DFT results

DFT-HSE06 run on Ru5IrNi3 (P31m) finished: theoretical band-gap energy = 0.0 eV
vdW-DF3-opt1 run on ordered SrS₀.₅Te₀.₅ (P4/mmm, No. 123), lattice parameters set to Ba₂STe values finished: theoretical band-gap energy = 2.1 eV
HSE12 run on GaAl₂P₂Sb (I4̄m2, No. 119), 2 GPa finished: theoretical band-gap energy = 1.8 eV
DFT-HSE06 run on Ir₂CuAl₄ (R3̄m, No. 166), under +0.75% shear between [11̄00] and [112̄0] finished: theoretical band-gap energy = 0.0 eV